Computed values

transition-state theory on optB88-vdW//r2SCAN+rVV10 gives bis(ethylbenzene)molybdenum adsorbed on a full inhibitor layer of acetylacetone (enol) (bound by Hacac + OH* → C5H7O2* + H2O; 3.6 per nm²) on a-Al2O3 (7.2 OH/nm²) (1.11 nm² periodic slab, gas held at 10 Pa) (remark: not checked against measurements; crowded by its periodic images; one patch of a glass that a learned potential made; the slab has a lower form; with estimated vibrations) a base-10 logarithm of the equilibrium fractional coverage of the intact adsorbate at 250 °C, without reactions of -4.4.

DFT (r2SCAN) predicts that an O atom (bonded to 2 Ga and 1 Zn; 3.92 Å from the defect) at interstitial H (charge +1; as a hydroxyl; nearest metals Zn at 2.4 Å, Zn at 2.4 Å, Ga at 2.7 Å, In at 2.9 Å and Zn at 3.4 Å) in low-density amorphous structure of InGaZnO4 at 4.75 grams per cubic centimetre (remark: such values missed their lab check; a learned potential made the glass) has a ¹⁷O quadrupolar coupling constant C_Q of 5.49 MHz and an EFG tensor asymmetry of 0.51.

transition-state theory on HSE06-D3(BJ)//r2SCAN+rVV10 predicts that the reaction [C5H7O2]* + Ru(EtCp)(dmpd) → dmpd* + [C5H7O2]Ru(EtCp) (Ru(EtCp)(dmpd) = (2,4-dimethylpentadienyl)(ethylcyclopentadienyl)ruthenium) at a full inhibitor layer of acetylacetone (enol) (bound by Hacac + NH2* → C5H7O2* + NH3; 3.4 per nm²) on amorphous Si3N4 with 4.3 NH2 and 4.3 NH per 100 Å² of surface (1.16 nm² periodic slab, gas held at 10 Pa) (remark: not checked against measurements; a structure isn't fully relaxed; from a constrained structure, not a true saddle; its edge-sharing tetrahedra may be unusually reactive; one patch of a glass that a learned potential made; the final products' energy is unknown; the slab has a lower form; with estimated vibrations) has a log₁₀ of the net reaction rate per surface site (s⁻¹) at 150 °C, side reactions ignored of -94.4, a log₁₀ of the net reaction rate per surface site (s⁻¹) at 250 °C, side reactions ignored of -76.5 and a log₁₀ of the net reaction rate per surface site (s⁻¹) at 350 °C, side reactions ignored of -64.3.

LAK on r2SCAN geometries predicts that a Zn atom (bonded to 4 O; 3.91 Å from the defect) at interstitial H (charge -1; as H on metal; nearest metals Zn at 1.5 Å, In at 2.0 Å, In at 3.3 Å, Zn at 3.6 Å and In at 3.7 Å) in amorphous oxide with a metal composition of In:Ga:Zn = 1:1:2 (remark: such values missed their lab check; a learned potential made the glass; usually not the lowest form at this charge; includes a lasting rearrangement of the glass; the sign means little, as η is near 1) has a ⁶⁷Zn quadrupolar coupling constant C_Q of 13.8 MHz.